Simulation summary

Se<sub>3</sub>Ta<sub>2</sub> [P2<sub>1</sub>/m, no. 11] (-2.4% biaxial strain in the (100) plane) was studied in r2SCAN meta-GGA, where its longest distance from Ta to its first shell of neighbours equals 3.014 Å and its strain normal to the (100) plane equals 1.528 %.

Within optB88-vdW, AsCaGeRu<sub>2</sub> [I4mm, no. 107] (+0.5% biaxial strain in the (100) plane) is found to have a volume of 18.7 Å³ per atom.

LiSrCuF6 [P312] was studied in r2SCAN meta-GGA, where its lowest optical phonon at the zone centre (negative if imaginary) equals 86.14 cm⁻¹.

Within optB88-vdW, InSSeZr [R3m, no. 160] (remark: without LO-TO splitting) is found to have a highest zone-center phonon frequency of 304 cm⁻¹.

BaCaSb [P4/nmm] was studied in r2SCAN meta-GGA, where its lowest optical phonon at the zone centre (negative if imaginary) equals 44.51 cm⁻¹.

Bi<sub>2</sub>O<sub>6</sub>Te [Ccce, no. 68] was studied in HSE06 hybrid DFT, where its calculated band gap equals 2.73 eV.

Within evGW0@r2SCAN, K<sub>2</sub>PtS<sub>2</sub> [Cmc2<sub>1</sub>, no. 36] (at 1 GPa) is found to have a calculated smallest direct gap of 3.491 eV.

Within PBEsol+D3, SrCuAgTe2 [I-4m2] is found to have a highest zone-centre vibration of the computed cell of 170.8 cm⁻¹.